| Compound | Space group | Functional | Average distance from the C site to its 4 nearest neighbors [angstrom] |
|---|---|---|---|
| monoclinic CSi₃ | P2₁/m | DFT (r2SCAN) | 1.929 |